First-principles data

[r2SCAN on HSE06 geometries] anatase TiO2, substitutional nickel on the titanium site, charge +1, spin 1/2, about Cs symmetry, nucleus: Ni with 6 O at 1.84 to 1.88 Å, part of the defect, 1.84 Å from the atom with the most spin (remark: not checked against measurements; a lower, rearranged state exists): nickel-61 quadrupolar coupling constant C_Q = -10.4 MHz